Y4PdZn2Al [R-3m] by DFT (PBEsol) (remark: without LO-TO splitting) -> highest zone-center phonon 251 cm⁻¹
Ta5Cu [C2/m] by SevenNet-l3i5 (machine-learned potential) (remark: doubtful: it relaxed to a cell whose proportions differ from the given one's by over 8%; without LO-TO splitting) -> highest zone-center phonon 170 cm⁻¹
BaGeAs2 [I-42d] by PET-MAD-S 1.6 (machine-learned potential) (remark: without LO-TO splitting) -> highest zone-center phonon 267 cm⁻¹
Zr4Co [Ibam] by PET-OMat-S (machine-learned potential) (remark: without LO-TO splitting) -> highest zone-center phonon 213 cm⁻¹
TiNiCu2 [P4/nmm] by DFT (PBEsol) (remark: without LO-TO splitting) -> highest zone-center phonon 291 cm⁻¹
HfZrSn [P4/nmm] by MACE-MPA-0 (machine-learned potential) (remark: without LO-TO splitting) -> highest zone-center phonon 168 cm⁻¹
TaSi2C3 [I-4m2] by DFT (PBEsol) (remark: without LO-TO splitting) -> highest zone-center phonon 788 cm⁻¹
Pd2AgSb [Fm-3m] by PET-MAD-S 1.6 (machine-learned potential) (remark: without LO-TO splitting) -> highest zone-center phonon 145 cm⁻¹
RuPdZnGa [F-43m] by PET-MAD-S 1.6 (machine-learned potential) (remark: without LO-TO splitting) -> highest zone-center phonon 214 cm⁻¹
BaRhAg2In4 [R-3m] by PET-OMat-S (machine-learned potential) (remark: without LO-TO splitting) -> highest zone-center phonon 139 cm⁻¹
CaSc4Pd5 [P4/mmm] by PET-MAD-S 1.6 (machine-learned potential) (remark: without LO-TO splitting) -> highest zone-center phonon 250 cm⁻¹
Hf5CuZn4 [P4/mmm] by DFT (PBEsol) (remark: without LO-TO splitting) -> highest zone-center phonon 174 cm⁻¹